According to DFT (r2SCAN), BaIn6AlGa (P4mm) (remark: doubtful: the cell and its end members may not have kept one structure) has an energy of mixing from BaIn6Ga2 and BaIn6Al2 in the P4/mmm structure of 0.172 meV/atom.